Simulation summary

Task: estimate the DFT (r2SCAN) result for Hf₉Ni₁₁ (I4/m) (external pressure of 4 GPa).
Answer: density of electronic states g(E) within roughly 0.4 eV on either side of the Fermi level 0.603 states/eV per atom